crystal & symmetry & functional & remark & ΔE$_{mix}$ vs. C2/m HfZr$_3$O$_8$ and C2/m HfSn$_3$O$_8$ [meV atom⁻¹] \\
\hline
Hf1 O8 Sn2 Zr1 & P-1 & rSCAN & doubtful: it includes the strain energy of another functional's geometry & 20.64 \\
Hf1 O8 Sn1 Zr2 & P-1 & rSCAN & doubtful: it includes the strain energy of another functional's geometry & 12.50 \\